Formula  Space group  Functional  Result
Li2YAtO6  R-3  DFT (r2SCAN)  field gradient Vzz (Li) 0.172 ×10²¹ V/m²; field gradient's asymmetry (Li) 0.00; quadrupole coupling size (Li) 0.167 MHz; highest NQR line (Li) 0.083 MHz; field gradient Vzz (Y) -7.48 ×10²¹ V/m²; field gradient's asymmetry (Y) 0.00
monoclinic SrCr2O4  P21/m  r2SCAN+U  electrons per atom (filled shells, Cr 3d) 4.1; band centre from the valence band top (filled shells, Cr 3d) -2.28 eV; electrons per atom (filled shells, O 2p) 5.1; band centre from the valence band top (filled shells, O 2p) -3.32 eV
orthorhombic Ca3La2Ag9  C222  DFT (r2SCAN)  calculated band gap 0.00 eV
monoclinic LiSrAcS3  P21/m  hybrid DFT (HSE06)  calculated band gap 2.75 eV
NiFeNbO4F2  Pm  hybrid DFT (HSE06)  sizes of the largest moments within atomic spheres (Fe) 3.97 μB; sizes of the largest moments within atomic spheres (Ni) 1.76 μB
monoclinic CsCdNpI6  C2  r2SCAN+U  magnetisation 0.099 T
tetragonal K5PtO2Te  P4/mmm  r2SCAN+rVV10  sizes of spin moments (with spin-orbit coupling, Pt) 0.38 μB; sizes of spin moments (with spin-orbit coupling, O) 0.20 μB
triclinic sodium lanthanum sulfate  P-1  hybrid DFT (HSE06)  calculated least direct gap 7.51 eV; calculated band gap with spin-orbit coupling 7.45 eV
Sr2DyRuO6  P21/c  DFT (r2SCAN)  net moment without 4f moments 0.00 μB per formula unit
rhombohedral Na2BeGeCl6  R3  r2SCAN+rVV10  quadrupole coupling size (Ge) 34.0 MHz; highest NQR line (Ge) 5.67 MHz
tetragonal Pd3InAl2  P4/mmm  DFT (r2SCAN)  states at the Fermi level 0.25 per eV per atom
tetragonal TaRh3Al2  P4/mmm  DFT (r2SCAN)  resistivity times mean free path along worst axis 16.5 ×10⁻¹⁶ Ω m²
ScNb2Ga2  P4/mbm  DFT (r2SCAN)  interband ε2 (0.5 eV) 48; interband ε2 (0.75 eV) 31; interband ε2 (1 eV) 27; interband ε2 (1.25 eV) 21; interband ε2 (1.5 eV) 22; interband ε2 (2 eV) 15
tetragonal Li3NiOF3  P4/mmm  r2SCAN+U shifted to the HSE06 gap  refractive index at 589 nm (across c) 1.67; refractive index at 589 nm (along c) 1.54
monoclinic C4H12ORe  C2/c  r2SCAN+rVV10  elastic constant (C11) 21.2 GPa; elastic constant (C12) 6.9 GPa; elastic constant (C13) 5.6 GPa; elastic constant (C22) 20.7 GPa; elastic constant (C23) 7.8 GPa; elastic constant (C33) 21.3 GPa
triclinic C16H8Br4I3S12  P-1  r2SCAN+rVV10  electrons per atom (filled shells, C 2p) 3.0; electrons per atom (filled shells, H 1s) 0.6; band centre from the Fermi level (filled shells, H 1s) -6.44 eV; electrons per atom (filled shells, S 3p) 3.9; band centre from the Fermi level (filled shells, S 3p) -5.15 eV; electrons per atom (filled shells, I 5p) 5.2